Calculated properties

## CoIrNi2Cu8 [I4/mmm]
DFT-PBEsol results
remark: doubtful
near-EF spin polarization: -21.88 %

## CoGe2 [P-62m]
DFT-r2SCAN results
remark: doubtful
near-EF spin polarization: -44.34 %

## VF2Cl2 [P2/c], at 3 GPa
rVV10 results
near-EF spin polarization: 100 %
highest spin moment of any atom: 0.864 μ_B

## InTiAl2Sb4 [I-4]
LAK results
near-EF spin polarization: 100 %
highest spin moment of any atom: 0.901 μ_B

## YbLu3Co8 [P-4m2]
DFT-PBEsol results
near-EF spin polarization: -49.36 %
highest spin moment of any atom: 1.174 μ_B

## FeHfF6 [R-3m]
DFT-r2SCAN results
remark: doubtful: the run may have ended in a false, metastable or unconverged electronic or spin state
near-EF spin polarization: -100 %

## InNbCu4 [F-43m]
DFT-r2SCAN results
near-EF spin polarization: 75.18 %

## Ba2IrNiO6 [Fm-3m]
DFT-PBEsol results
near-EF spin polarization: 54.45 %
Hill-averaged shear modulus GH: 70.10 GPa
Young's modulus (Voigt–Reuss–Hill average): 181.9 GPa
ν_VRH: 0.297
polycrystalline longitudinal sound velocity: 5.450 km s⁻¹
transverse elastic wave velocity in the polycrystal: 2.927 km s⁻¹